We ran r²SCAN on Cs2SrPb2Se4 in C2/m and found that its wavenumber of the lowest-lying optical phonon at the Brillouin zone centre (negative if imaginary) is 26.71 cm-1.
We ran MACE-MPA-0 (machine-learned potential) on tetragonal NiCo$_{2}$Ti in P4/mmm and found that its ΔH$_{f}$ is -0.4 eV per atom.
When tetragonal VSiSb in P4/nmm is calculated with PET-MAD-S 1.6 (machine-learned potential), the wavenumber of the lowest-lying optical phonon at the Brillouin zone centre (negative if imaginary) is 127.3 cm-1.
We ran TM on rhombohedral RbIF$_{6}$ in R-3m and found that its ΔH$_{f}$ is -2.0 eV per atom.